Computed values

YPt₂Ge₂ [I4/mmm, tetragonal] by r²SCAN+rVV10 => heat of formation -0.9 eV atom⁻¹
InAl₄N₄Sb [R3m, rhombohedral] by r²SCAN => heat of formation -0.9 eV atom⁻¹
SrAg2Se2 [P-3m1] by r²SCAN+D4 => heat of formation -1.0 eV atom⁻¹
LuScInF₇ [Amm2, orthorhombic] by r²SCAN+SOC => heat of formation -3.8 eV atom⁻¹